DFT results

The (10-14) surface plane of rhombohedral PdTiO3 in R-3, rhombohedral (on: cation) was studied in r2SCAN+U, where its adsorption energy of CO on a metal or metalloid ion equals -1.52 eV, its adsorption energy of H2O on a metal or metalloid ion equals -0.99 eV and its adsorption energy of CO on a metal or metalloid ion less that of H2O equals -0.53 eV.
The (112) surface plane of double perovskite Ca2ScOsO6 (on: cation) was studied in r²SCAN, where its adsorption energy of CO on a metal or metalloid ion equals -1.62 eV.
The (100) surface of GaNb7O12 in P-1 (on: cation) was studied in r²SCAN, where its adsorption energy of CO on a metal or metalloid ion equals -0.66 eV, its adsorption energy of H2O on a metal or metalloid ion equals -0.81 eV and its adsorption energy of CO on a metal or metalloid ion less that of H2O equals 0.15 eV.
The (100) surface plane of orthorhombic PbTcO3 in Imma, orthorhombic (on: cation) was studied in r²SCAN, where its adsorption energy of CO on a metal or metalloid ion equals -0.88 eV.
Within r²SCAN, the (001) surface plane of triclinic Cu2W4O13 in P-1, triclinic (on: cation) is found to have an adsorption energy of CO on a metal or metalloid ion of -1.00 eV, an adsorption energy of H2O on a metal or metalloid ion of -1.05 eV and an adsorption energy of CO on a metal or metalloid ion less that of H2O of 0.05 eV.
Within r2SCAN+U, the (001) surface of CuMn2GaO6 in C2/c (on: cation) is found to have an adsorption energy of CO on a metal or metalloid ion of -2.08 eV.
The (11-2) surface plane of monoclinic Cu3VO4 in C2/c, monoclinic (on: cation) was studied in r2SCAN+U, where its adsorption energy of CO on a metal or metalloid ion equals -1.21 eV, its adsorption energy of H2O on a metal or metalloid ion equals -0.92 eV and its adsorption energy of CO on a metal or metalloid ion less that of H2O equals -0.29 eV.